Simulation summary

With r²SCAN, we obtain for Cl on S's site next to Na on Zn's site in zinc-blende ZnS [F-43m] (charge 0, atom: Na with 1 Cl at 2.55 Å and 3 S at 2.56 Å, part of the defect) a ground-state Bader charge of Na of 0.83 e. Calculations on grain-boundary Au in bcc Mo, S3 (111)[1-10] symmetric tilt boundary (0.69 nm² per solute atom) with r²SCAN (remark: only its sign was checked against measurements) yield a Δ(2γ_int) per solute atom in the Rice-Wang model, solute at its most stable site on either fracture surface (negative = embrittling) of -0.60 eV and a Δ(2γ_int), solute at its most stable site on either fracture surface of -0.14 J m-2. With r2SCAN on HSE06 geometries, we obtain for a nearest-neighbor Hᵢ–La(Zr) pair in zircon (ZrSiO₄) (charge -1, spin 1/2, about C1 symmetry, nucleus: La with 8 O at 2.31 to 2.57 Å, part of the defect, 3.74 Å from the atom with the most spin) (remark: hardly checked against measurements for such a metal; this charge is never the stable one; the isotropic part lacks core polarization) a ¹³⁹La Fermi contact hyperfine coupling of -0.68 MHz and a ¹³⁹La dipolar hyperfine term A_dip (A∥ = A_iso + 2A_dip) of 0.27 MHz. With HSE06 on r2SCAN geometries, we obtain for an O atom (bonded to 1 In, 1 Ga and 1 Zn; 3.92 Å from the defect) at an O vacancy holding one H (charge +1; as H on metal; the missing O was bonded to 1 In and 2 Zn; nearest metals Zn at 1.9 Å, Zn at 1.9 Å, In at 2.8 Å, Ga at 3.2 Å and Ga at 3.4 Å) in a-InGaZnO (In:Ga:Zn = 1:1:2) (remark: such values missed their lab check; a learned potential made the glass) a NQCC C_Q for ¹⁷O of 5.57 MHz. Calculations on the band of the Si-O stretch of OH bonded to Hf and Si (one mode per cell) at the reacting site before the step O-Hf(OMe)3* + H2S → O-Hf(OMe)2(SH)* + MeOH (earlier: Hf(OMe)4 monomer binds at O-H and loses OMe as MeOH) on α-cristobalite SiO2(101) with 4.9 single silanols per nm² (1.6 nm² cell) with GGA-PBEsol (remark: not checked against measurements; rough, from few k-points) yield an integrated IR absorption intensity per cell, summed over both in-plane polarisations of 170 km/mol. Calculations on a near-interface oxygen vacancy at SiO₂/4H-SiC(11-20) (5.0 Å into the amorphous SiO2 from interface 1, total charge 0, reaction: Si-Si + H2 → Si-H + H-Si) with r²SCAN (remark: one path at one site in one model; not checked against measurements) yield an E_a (forward) of 1.89 eV, a reverse activation energy of 2.98 eV and an energy of the final state relative to the initial state of -1.09 eV. Calculations on an O atom (bonded to 2 In and 2 Zn; 3.61 Å from the defect) at an O vacancy (charge 0; the missing O was bonded to 2 In and 2 Zn; nearest metals In at 1.7 Å, Zn at 1.7 Å, In at 2.4 Å, Zn at 2.7 Å and Zn at 3.1 Å) in a-InGaZnO (In:Ga:Zn = 5:1:6) with HSE06 on r2SCAN geometries (remark: such values missed their lab check; a learned potential made the glass) yield a NQCC C_Q for ¹⁷O of 1.96 MHz. With LAK on r2SCAN geometries, we obtain for an O atom (bonded to 3 In and 1 Zn; 2.70 Å from the defect) at an O vacancy holding two H (charge 0; as two H on metals; the missing O was bonded to 4 In; nearest metals In at 1.7 Å, In at 2.4 Å, In at 2.4 Å, In at 2.8 Å and Zn at 3.7 Å) in indium zinc oxide (amorphous, 2 In per 1 Zn) (remark: such values missed their lab check; a learned potential made the glass; includes a lasting rearrangement of the glass; the sign means little, as η is near 1) a NQCC C_Q for ¹⁷O of -1.88 MHz.